DFT results

With SevenNet-l3i5 (machine-learned potential), we obtain for Na2CrO2 (sodium chromium oxide) [Immm, no. 71] a lowest optical phonon frequency at Γ (imaginary shown as negative) of 149.9 cm⁻¹. With SevenNet-l3i5 (machine-learned potential), we obtain for MnSi2 (manganese silicide) [I4/mmm, no. 139] (remark: doubtful: it relaxed to a cell whose proportions differ from the given one's by over 8%) a Voigt–Reuss–Hill shear modulus of 69.57 GPa, a VRH Young's modulus of 187.1 GPa, an energy difference ΔE with respect to the I4/mcm phase of -31.65 meV/atom, an isotropic Poisson ratio (VRH) of 0.345, an isotropic aggregate VP of 7.547 km/s and a vt (polycrystal) of 3.674 km/s. Calculations on Mg2Zn3O5 (magnesium zinc oxide) [Imm2, no. 44] with HSE03 yield a calculated band gap Eg of 2.88 eV. In experiments on Zn0.6Mg0.4O (alloy, wurtzite, P63mc), the optical gap is 4.35 eV (film, 298 K, direct-gap plot, excitonic edge, barrier layer, optical transmittance). Calculations on WMoTe4 (tungsten molybdenum telluride) [P-3m1, no. 164] (uniaxial strain ε = +2% along [0001]) with rev-vdW-DF2 yield a cell parameter a of 3.531 Å, a unit-cell edge length c of 28.74 Å, a crystallographic density Dx of 8.459 g/cm³, an average distance from each atom to its closest neighbor of 2.735 Å, a shortest Te–X distance (X in the first shell) of 2.733 Å and a maximum first-shell bond length around tellurium of 2.738 Å.